DFT results

crystal & system & theory & remark & stable charge state at the VBM of 4H-SiC [e] & most stable charge state when E_F lies at the CBM of 4H-SiC [e] \\
\hline
O vacancy with added H near the interface of SiO2 on the polar faces of 4H-SiC & 0.9 Å into a-SiO2 from interface 1 (a-SiO2 on Si-face (0001) 4H-SiC) & r2SCAN & one site in one model; shallow levels aren't counted; the passivant doesn't stay bonded at the defect & 1 & -1 \\